Calculated properties

We ran DFT-r2SCAN on a neutral tin vacancy in manganese distannide [I4/mcm] (μ_Sn at the Sn-rich limit) and found that its unrelaxed E_form is 1.07 eV and its change in total magnetic moment is 0.0 μB.